crystal	symmetry	system	theory	work function φ [eV]
Cr2Mn3	I4/mmm	(100) slab	r2SCAN+rVV10	3.8
CrFe2P3	Pnma	(021) slab	r2SCAN	5.2